Calculated properties

- TiSnTaS₆ in Cm, no. 8: v2-sregTM electronic density of states near the Fermi level (within about 0.4 eV) 0.338 states/eV per atom
- ScBiS₂(0 1 0) slab in C2/c, no. 15, 3.6 Å thick film: r2SCAN meta-GGA (remark: doubtful) electronic density of states near the Fermi level (within about 0.4 eV) 0.336 states/eV per atom